At the DFT (LDA) level, NbPt2Te6 (space group C2/m) shows a mean density of states in a window of roughly ±0.2 eV centred on E$_{F}$ of 0.738 states/eV per atom.
At the DFT-PBE level, RuNi2Si (space group Fm-3m) shows a mean density of states in a window of roughly ±0.2 eV centred on E$_{F}$ of 1.184 states/eV per atom and an average Fermi velocity of 1.732 10⁵ m/s.
At the DFT-PBEsol level, Fe$_{2}$PtCo (space group I4/mmm, #139) shows a mean density of states in a window of roughly ±0.2 eV centred on E$_{F}$ of 1.034 states/eV per atom, an average Fermi velocity of 3.209 10⁵ m/s, a near-E$_{F}$ spin polarization of -39.78 %, a maximum atom-resolved spin moment of 2.640 μ_B, a ħω_p (directional average) of 5.853 eV and a free-carrier plasma energy in the ab plane of 6.100 eV.
According to PBE+D3(BJ), LaYTe$_{6}$ (space group Amm2, #38) ((001) biaxial strain, ε = +1.6%) (remark: doubtful) has a mean density of states in a window of roughly ±0.2 eV centred on E$_{F}$ of 0.293 states/eV per atom.
At the DFT-PBE level, Pd₂Ni₂SeSTe₂ (space group P3m1, no. 156) shows a mean density of states in a window of roughly ±0.2 eV centred on E$_{F}$ of 0.585 states/eV per atom.
According to DFT-PBEsol, CoAg$_{2}$Cu (space group P$\bar{6}$m2, #187) has a mean density of states in a window of roughly ±0.2 eV centred on E$_{F}$ of 0.766 states/eV per atom, an average Fermi velocity of 4.174 10⁵ m/s, a near-E$_{F}$ spin polarization of -59.83 % and a maximum atom-resolved spin moment of 1.835 μ_B.
At the revPBE level, HfTiNbN$_{3}$ (space group I4mm, #107) ((110) biaxial strain, ε = +3%) shows a mean density of states in a window of roughly ±0.2 eV centred on E$_{F}$ of 0.355 states/eV per atom.
At the DFT (LDA) level, fluorite-type CoSi2 (space group Fm-3m) shows a mean density of states in a window of roughly ±0.2 eV centred on E$_{F}$ of 0.349 states/eV per atom and an average Fermi velocity of 7.448 10⁵ m/s.
At the DFT-PBEsol level, Ti$_{3}$Mo$_{3}$Ga$_{4}$ (space group Amm2, #38) shows a mean density of states in a window of roughly ±0.2 eV centred on E$_{F}$ of 0.426 states/eV per atom.
At the DFT (r2SCAN) level, Ti$_{3}$Al$_{5}$ (space group Pmmm, #47) (ε_[100] = -1%, uniaxial) shows a mean density of states in a window of roughly ±0.2 eV centred on E$_{F}$ of 0.517 states/eV per atom.
According to DFT-PBEsol, Sn$_{5}$GeSi$_{4}$ (space group R3m, #160) (ε$_{biax}$ = +2% in the (11$\bar{2}$0) plane, all other strains zero) has a mean density of states in a window of roughly ±0.2 eV centred on E$_{F}$ of 0.192 states/eV per atom, a strain energy of 7.826 meV per atom and an average in-plane normal stress (+ tensile, − compressive) of 2.244 GPa.
At the AM05 level, MnFe2 (space group Fmmm) (+4.5% shear strain between [001] and [100]) shows a mean density of states in a window of roughly ±0.2 eV centred on E$_{F}$ of 1.188 states/eV per atom, an average Fermi velocity of 2.800 10⁵ m/s, a near-E$_{F}$ spin polarization of 49.72 % and a maximum atom-resolved spin moment of 2.264 μ_B.
According to TPSS, hexagonal WC (space group P-6m2) has a mean density of states in a window of roughly ±0.2 eV centred on E$_{F}$ of 0.142 states/eV per atom.
According to DFT (r2SCAN), Ti$_{3}$TaSi$_{2}$Ge$_{2}$ (space group Pmmm, #47) has a mean density of states in a window of roughly ±0.2 eV centred on E$_{F}$ of 0.531 states/eV per atom.
At the DFT-PBEsol level, CrWB$_{2}$ (space group Amm2, #38) shows a mean density of states in a window of roughly ±0.2 eV centred on E$_{F}$ of 0.573 states/eV per atom and an average Fermi velocity of 4.164 10⁵ m/s.
According to DFT (LDA), ScVC$_{2}$ (space group R$\bar{3}$m, #166) has a mean density of states in a window of roughly ±0.2 eV centred on E$_{F}$ of 0.214 states/eV per atom and an average Fermi velocity of 4.010 10⁵ m/s.